DFT results

When Mg in an interstitial position (Mg$_\text{i}$) in ordered AlSb$_{0.125}$As$_{0.875}$ (F$\bar{4}$3m, #216) (an ordered alloy) is calculated with hybrid DFT (HSE06) (remark: the guest may have taken a host atom's site), the d$_{min}$(Mg–As), q = 0 is 2.47 Å.